Simulation summary

With DFT-r2SCAN, we obtain for a Ga atom (bonded to 4 O; 3.30 Å from the defect) at an O vacancy (charge 0; the missing O was bonded to 3 Ga; nearest metals Ga at 1.5 Å, Ga at 1.6 Å, Ga at 2.5 Å, Ga at 3.3 Å and Ga at 3.3 Å) in Ga₂O₃ with an amorphous structure (remark: such values missed their lab check; a learned potential made the glass; the sign means little, as η is near 1) a C_Q (e²qQ/h) of ⁷¹Ga of 10.6 MHz and a quadrupolar asymmetry parameter ηQ of 0.94.
With HSE06-D3(BJ)//r2SCAN+rVV10, we obtain for the reaction O-H* + Hf(NMe2)4 → O-Hf(NMe2)3* + HNMe2 (Hf(NMe2)4 = tetrakis(dimethylamido)hafnium) at a full inhibitor layer of hexafluoroacetylacetone (enol) (bound by Hhfac + OH* → C5HO2F6* + H2O; 2.5 per nm²) on a-HfO₂ with a surface OH coverage of 6.7 per nm² (1.19 nm² periodic slab model) (remark: not checked against measurements; a surface atom is drawn up, over an unknown barrier; one patch of a glass that a learned potential made) an energy change of reaction from isolated reactants to adsorbed products of 1.18 eV and an overall reaction energy, separated reactants to separated products of 0.82 eV.
Calculations on the reaction O-H* + Ti(NMe2)4 → O-Ti(NMe2)3* + HNMe2 (Ti(NMe2)4 = tetrakis(dimethylamido)titanium) at a full inhibitor layer of (dimethylamino)trimethylsilane (bound by SiMe3(NMe2) + H* → SiC3H9* + C2H7N; 3.4 per nm²), less one molecule per cell, on a-TiO₂ with a surface OH coverage of 4.1 per nm² (1.46 nm² supercell, gas pressure 10 Pa) with transition-state theory on HSE06-D3(BJ)//r2SCAN+rVV10 (remark: not checked against measurements; one patch of a glass that a learned potential made; with estimated vibrations) yield a log10 of the forward rate constant from the adsorbed state (s⁻¹) at 250 °C of 11.2, a decadic logarithm of the reverse reaction rate constant, k in s⁻¹, at 250 °C of 9.2 and a log10 of the reaction probability at 250 °C of -0.4.
With r2SCAN-D4//ωB97X-D3(BJ), we obtain for the gas-phase dissociative ionization e⁻ + OsBr3 → OsBr2⁺ + Br + 2 e⁻ (remark: not checked against measurements) a minimum energy thermochemically required for the reaction at 0 K of 11.69 eV.
Calculations on an ordered monolayer of the silanetriol C11H26O4Si (O-H* + R-Si(OH)3 → O-Si(OH)2R* + H2O, R = 11-hydroxyundecyl) on α-SiO₂(0001) (quartz) bearing 9.7 geminal Si-OH groups per nm² with BEEF-vdW on rev-vdW-DF2 geometries (remark: not checked against measurements; the silanes aren't cross-linked; a small difference, which magnifies errors; at one density or more, includes a rearrangement of the surface) yield a ΔE per added molecule (3.25 → 4.87 molecules/nm², ΔE < 0 favorable) of -0.1 eV.
With r2SCAN+rVV10, we obtain for the etch step (*N)2(*NH)SiF + H2O(g) → (*N)2SiF(OH)···*NH2 (H2O adding across the Si-N back bond (to *NH); biaxially strained by -4%) on β-Si₃N₄(0001) surface with 6.0 NH₂ groups and 6.0 NH groups per nm² (lateral cell size: 1.38 nm²) (remark: this method missed its lab check on barriers) an Ea (from the adsorbed state) of 1.87 eV, a ΔE‡ measured from the separated reactants of 1.41 eV and a ΔE‡_rev of 0.76 eV.
With DFT-HSE06, we obtain for Tc at the In position in bixbyite In₂O₃ (lowest-energy configuration for each charge state) (remark: the supercell may bias an open shell's anisotropy; not checked against measurements) a dE_f/dε_∥ ((001) biaxial strain, tension positive, charge state +1, EF = E_VBM) of 55 meV/%, a strain derivative of the defect formation energy for uniaxial stress along [110] (tensile strain positive), charge state +1, EF at the VBM, minimum over defect orientations of 12 meV/% and a max. dE_f/dε over orientations (uniaxial stress ∥ [110], tensile ε > 0, q = +1, EF = E_VBM) of 25 meV/%.
Calculations on Bi at a substitutional site in Mo (Im3̄m) with DFT-r2SCAN yield an Ω_rel (supercell size: 216 sites) of 7.3 Å3, a separation between the defect atom and its nearest Mo neighbour of 2.82 Å and a QTAIM charge of the Bi defect atom of -0.38 e.
Calculations on Cl at the O position in α-Al₂O₃ (R3̄c) (charge +1, atom: O with 4 Al at 1.77 to 2.05 Å, 3.9 Å from the defect) with DFT-r2SCAN yield a net Bader charge on O in the ground state of -1.67 e and a Bader charge difference Δq of O (defective minus pristine crystal) of 0.00 e.
With r2SCAN-D4//PBE0-D3(BJ), we obtain for the gas-phase reaction Rh(thd)(cod) + H2 → RhH(cod) + Hthd (cod: 1,5-cyclooctadiene, thd: 2,2,6,6-tetramethyl-3,5-heptanedionato) (remark: not checked against measurements) a reaction enthalpy at 298 K of 183.1 kJ/mol.
Calculations on the (001) face of Rh₂Si (Pnma) (outer planes as cut: Rh/Si/Rh/Rh at depths of 0.0/0.3/0.9/1.7 Å, axes: 5.5 × 3.9 × 7.4 Å) with RPBE//rev-vdW-DF2 (remark: not checked against measurements) yield a γ_surf of 1.85 J m⁻².
Calculations on the loss of one F ligand from Al(N(CH₃)₂)F₂* to form Al(N(CH₃)₂)F* + F* on γ-TiAl(110) (Al-terminated) with harmonic transition-state theory on r2SCAN+rVV10//rev-vdW-DF2 (remark: the same calculation in rev-vdW-DF2 missed its lab check on barriers; the slab's lower magnetic state isn't used) yield a log₁₀ of the forward rate constant kf (s⁻¹) at 200 °C of 4.9, a log₁₀ of the forward rate constant kf (s⁻¹) at 300 °C of 6.4, a log₁₀ of the forward rate constant kf (s⁻¹) at 400 °C of 7.4, a log10 of the backward rate constant in site⁻¹ s⁻¹ at 300 °C and unit coverages of 11.0 and a log10 of the reactive uptake coefficient per gas-surface collision at T = 300 °C of 0.0.